Computed values

crystal & symmetry & case & method & remark & change in relaxed cleavage energy per cobalt atom (energy of segregation from the crystal to the cleaved surface, negative means embrittlement) [eV] & relative change in relaxed cleavage energy compared with the pristine crystal [%] \\
\hline
Rh & Fm-3m & cleavage through a sheet of Co on Rh sites in the (111) plane, 4.0 Co per nm² or 1 per 4 primitive cells of the plane, neutral cell, cut between atomic planes 2.19 Å apart & PBEsol on rescaled r2SCAN geometries & the same calculation in r2SCAN missed its lab check & 0.00 & 0.0 \\